Computed values

PBE gives the (110) surface of FeCo2Pt (Pmmm, orthorhombic) (6.3 Å film) a density of states within about 0.2 eV of the Fermi level of 1.093 states/eV per atom, a spin polarisation near the Fermi level of -71.76 % and a largest spin moment on one atom of 2.917 μB.
PET-MAD-S 1.6 (machine-learned potential) predicts that NaAgCl2 (Pmmn, orthorhombic) has a volume of 21.9 Å³ per atom.
PBEsol gives InGaTe2 (I222, orthorhombic) (remark: doubtful: it includes the strain energy of another functional's geometry) an energy of mixing from InTe and GaTe in the I4/mcm structure of 8.009 meV/atom.
revPBE gives the (110) surface of TiSiO4 (I41md) (4.4 Å film) an ionization energy of 7.75 eV.